DFT results

compound, case, method, result
third transition state in the aqueous cleavage of the Hf-O bond of Hf(OH)3-OZr(OH)3 (a cluster model of doped or mixed HfO2) by HF2⁻, "3 further explicit waters, etchant at 1 mol/L, a path on which the metal first binds the new group; at this point: Hf-O breaks", ωB97M-V/SMD//B3LYP-D4, Wiberg bond index (WBI) for the Hf-O bond to the departing group 0.12; central Hf atomic charge (IAO) 1.77 e; IAO atomic charge on the departing O atom -0.85 e
the first intermediate in the aqueous cleavage of the Hf-O bond of Hf(OSiH3)2(OH)-OSiH3 (a cluster model of a silicate of Hf) by HF2⁻, "3 further explicit waters, etchant at 1 mol/L, a path on which the metal first binds the new group; at this point: with the bond whole and a new group other than water on the metal", ωB97M-V/SMD//B3LYP-D4, Wiberg bond index (WBI) for the Hf-O bond to the departing group 0.62; central Hf atomic charge (IAO) 1.73 e; IAO atomic charge on the departing O atom -0.98 e; Wiberg bond order of the new Hf–F bond 0.63